{"formula": "I4/mmm Ba2SnO4(001) on Pnnm RuSb2(101)", "xc": "r2SCAN+rVV10 with HSE06 band edges", "valence band discontinuity ΔEv (positive if higher in the film) [eV]": -2.57, "conduction band discontinuity ΔEc (positive if higher in the film) [eV]": 1.33}
{"formula": "Au(111) covered by YGe(010)", "xc": "r2SCAN+rVV10", "ideal work of separation [J m⁻²]": 2.34, "minimum interfacial distance [Å]": 2.71, "contact potential [eV]": -2.53}
{"formula": "Nb deposited on Al₂O₃", "xc": "r2SCAN with HSE06 band edges", "remark": "a learned potential made the glass; doubtful", "p-type SBH [eV]": 4.45}
{"formula": "Pb/InAs(001)", "xc": "r2SCAN with HSE06 band edges", "remark": "this method failed a lab check: a barrier's change between two contacts on one III–V crystal; this method failed a lab check: a barrier's change between two nitrides or other such compounds on Si or Ge", "n-type SBH [eV]": -0.166, "p-type SBH [eV]": 0.415}
{"formula": "Si(100) covered by Ga₂Te₅(101), fit 4", "xc": "r2SCAN+rVV10 with HSE06 band edges", "valence band discontinuity ΔEv (positive if higher in the film) [eV]": -0.253, "conduction band discontinuity ΔEc (positive if higher in the film) [eV]": 0.127}
{"formula": "Al₂NbTi₃C₂", "sg": "P3m1", "xc": "r2SCAN meta-GGA", "magnetic moment [Bohr magnetons per atom]": 0.00}
{"formula": "P4/nmm BaHBr(001) on C2/m CuNbO3(110)", "xc": "r2SCAN+rVV10 with HSE06 band edges", "valence band discontinuity ΔEv (positive if higher in the film) [eV]": 0.207, "conduction band discontinuity ΔEc (positive if higher in the film) [eV]": 2.05}
{"formula": "Pn-3m Cu2O(110) on R-3m RbLuSe2(10-14)", "xc": "r2SCAN+rVV10", "ideal work of separation [J m⁻²]": 1.19, "minimum interfacial distance [Å]": 2.20, "potential step due to the interface dipole [eV]": 0.893}
{"formula": "TeO2 on HfS2", "xc": "r2SCAN+rVV10 with HSE06 band edges", "remark": "this method failed a lab check: barrier for holes", "valence band discontinuity ΔEv (positive if higher in the bottom layer) [eV]": -0.251}
{"formula": "forsterite (Mg2SiO4)", "sg": "Pnma", "xc": "DD-r2SCANH", "calculated bandgap [eV]": 8.98, "experiment": "band gap = 7.8 eV (forsterite)"}
{"formula": "MgF₂(100) covered by Fe(110)", "xc": "r2SCAN+rVV10", "remark": "this method failed a lab check: work of separation", "ideal work of separation [J m⁻²]": 0.605}
{"formula": "Al₀.₇Zn₀.₃O₀.₉₈N₀.₂₅/GaN", "xc": "dielectric-dependent PBE0", "remark": "a learned potential made the glass", "calculated electronic band gap of the insulating layer [eV]": 4.80}
{"formula": "hexagonal MoS₂(0001) covered by RuAs₂(001)", "xc": "r2SCAN+rVV10", "ideal work of separation [J m⁻²]": 0.738, "minimum interfacial distance [Å]": 2.48, "potential step due to the interface dipole [eV]": -0.446}
{"formula": "Ba₃In₂O₆(001) covered by Pd(100)", "xc": "r2SCAN+rVV10", "remark": "this method failed a lab check: work of separation", "ideal work of separation [J m⁻²]": 1.24}
{"formula": "interface between Ni(111) and Ga₂O₃(11−20) (corundum type)", "xc": "r2SCAN+rVV10 with HSE06 band edges", "n-type SBH [eV]": 1.01, "experiment": "Ni on Ga2O3 (β): Schottky barrier for electrons = 1.3 eV (Si-doped layer, ideality factor 1.07, J-V)"}
{"formula": "Cmc21 Bi2GeO5(110) on I-42d ZnGeAs2(110)", "xc": "r2SCAN+rVV10", "ideal work of separation [J m⁻²]": 1.01, "minimum interfacial distance [Å]": 1.80, "potential step due to the interface dipole [eV]": -2.07}